When an O atom (bonded to 2 In, 1 Ga and 1 Zn; 3.33 Å from the defect) at interstitial H (charge -1; as H on metal; nearest metals Zn at 1.6 Å, Zn at 1.8 Å, In at 2.7 Å, In at 2.7 Å and Zn at 3.2 Å) in InGaZnO$_{4}$ with an amorphous structure is calculated with HSE06 on r²SCAN geometries (remark: such values missed their lab check; a learned potential made the glass; usually not the lowest form at this charge; includes a lasting rearrangement of the glass), the quadrupole coupling C_Q of ¹⁷O is 2.09 MHz.
When a surface W atom (bonded to 10 W, and to F of the adsorbate; level with the adsorbate-free surface's top heavy atom; one of 8 alike) beside reacted MoF6 (split into F4Mo (on W) and 2 × F (on W)) on bare W(110) surface (adsorbed at a surface density of 0.88 × 10¹⁴ per cm²) is calculated with RPBE ΔSCF on r²SCAN+rVV10 geometries (remark: its lab check passed, but had no case like this; other products may be lower), the core-level W 4f7/2 binding energy (from the Fermi level, calibrated to one measured line) is 31.42 eV and the core-level W 4f7/2 binding-energy shift (relative to the substrate's own line) is 0.03 eV.
When the reaction Ru(CH2CHCHCH2)(PhEt)* → Ru(PhEt)* + CH2CHCHCH2* on Ru(0001) precovered with 10.1 H per nm² (1.59 nm² cell, PhEt: ethylbenzene) is calculated with harmonic transition-state theory on rev-vdW-DF2 (remark: this method missed its lab check on clean surfaces' barriers; the barrier may be far too high, as the path may not begin at the reactant's lowest pose; the search may have missed a lower arrangement of the layer; the saddle is mainly another motion than the bond's breaking; may be too fast, as any rise to the separated fragments isn't counted), the log10 of the forward rate constant in s⁻¹ (200 °C) is -4.3, the log10 of the forward rate constant in s⁻¹ (300 °C) is -1.0, the log10 of the forward rate constant in s⁻¹ (400 °C) is 1.3 and the log10 of the reaction probability per collision from the gas (300 °C, if the layer doesn't block it) is 0.0.
We ran detailed balance with unit sticking on r²SCAN+rVV10//rev-vdW-DF2 on MoCl$_{5}$ surface species on a Mo$_{3}$Si(110) slab with silicon termination (remark: the same calculation in rev-vdW-DF2 missed its lab check on binding energies) and found that its log10 of the desorption rate constant in s⁻¹ (200 °C) is -22.1, its log10 of the desorption rate constant in s⁻¹ (300 °C) is -15.1 and its log10 of the desorption rate constant in s⁻¹ (400 °C) is -10.2.
We ran HSE06-D3(BJ)//r²SCAN+rVV10 on the reaction O-H* + Hf(NMe2)4 → O-Hf(NMe2)3* + HNMe2 (Hf(NMe2)4 = tetrakis(dimethylamido)hafnium) at a full inhibitor layer of 1,2,4-triazole (bound by triazole + OH* → C2H2N3* + H2O; 3.4 per nm²) on amorphous SiO2 with 4.1 OH per nm² (1.45 nm² cell) (remark: not checked against measurements; one patch of a glass that a learned potential made; other bonds change too; the slab has a lower form) and found that its reaction energy (from the separated reactants to the adsorbed products) is -1.93 eV and its reaction energy (from the separated reactants to the separated products) is -1.49 eV.
When a Si atom occupying a Ga lattice site in beta-Ga$_{2}$O$_{3}$ (charge +1, on the Ga site with 4 O at 1.84 to 1.87 Å, atom: O with 1 Si at 1.66 Å and 1 Ga at 2.07 Å, 1.7 Å from the defect) is calculated with HSE06 ΔSCF on r²SCAN geometries (remark: such values missed their lab check), the core-level O 1s binding-energy shift (relative to the same site in the perfect crystal) is 0.70 eV and the core-level O 1s binding-energy shift (relative to the mean over O's sites in the perfect crystal) is 0.80 eV.
When a S atom occupying an O lattice site next to a Sn atom occupying a Zn lattice site in ZnO (charge +2, C3v symmetry, local vibrational mode: the 2nd highest of 2 found about its light atoms, 2-fold degenerate, in a phonon gap) is calculated with RPBE at r²SCAN's lattice (remark: its lab check passed, but had no case like this; further local modes may be missing), the harmonic wavenumber is 337 cm-1.
When the gas-phase dissociation NiOF⁻ → NiF + O⁻ is calculated with ωB97M-V//ωB97X-D3(BJ) (remark: not checked against measurements; unsure, as CCSD(T) disagrees), the dissociation energy at 0 K is 5.36 eV.